Computed values

aqueous reaction of the HF$_2$⁻ ion with GeF$_3$-NH$_2$ (a model cluster for the oxidised surface of germanium nitride) that breaks the Ge–N bond, plus 3 explicit H2O, etchant conc. 1 M, proceeding associatively / ωB97M-V/C-PCM//B3LYP-D4 (remark: this method missed its lab check; another path, with a much lower barrier, may be taken instead) / overall free-energy barrier ΔG‡ (25 °C, largest climb from the reactants or any earlier minimum): 62.4 kJ mol⁻¹ / lg(k/s⁻¹) per bond from Eyring theory at 25 °C and c(etchant) = 1 mol/L: 1.9
Pd (palladium) in No. 225, bound vacancy–argon pair / PBEsol on rescaled r2SCAN geometries (remark: not checked against measurements; run without spin, though r2SCAN would give the crystal moments; the small cell strains the interstitial, raising its energy) / log₁₀ c$_v$ for 50% Ar trapping at 100 °C (c$_v$ in vacancies per host atom): -75.9 / log₁₀ c$_v$ for 50% Ar trapping at 400 °C (c$_v$ in vacancies per host atom): -41.7 / log₁₀ c$_v$ for 50% Ar trapping at 800 °C (c$_v$ in vacancies per host atom): -25.8
AuAl$_2$ (purple gold) in No. 225, freestanding 1.1 nm (100) film, 7 atomic planes, top and bottom surfaces terminated by aluminum / DFT (r2SCAN) (remark: not checked against measurements) / per-atom excess energy E$_{exc}$ vs. bulk (0 K, extra atoms vs. Al metal): 0.335 eV/atom / excess energy per unit nominal surface area at 0 K with metallic aluminum as the reference for surplus atoms: 1.64 J/m²
AlN in P63mc, ordered alloy with B on 1 of 2 Al sites, wurtzite structure, neutral AlBN2 cell of symmetry Cm, B fills whole (0001) planes, in shear on (10-10) along [-12-10], other stresses relaxed / DFT (r2SCAN) (remark: the cell distorts with no load, and only one orientation of that was followed; B has broken a bond, so the cell is no longer wurtzite) / change in volume when sheared to 15.8% strain: -0.2 % / change in volume when sheared to 17.5% strain: -0.6 %